DFT results

* SrAl2 [P4/nmm]: r2SCAN electronic DOS at the Fermi energy 0.19 per eV per atom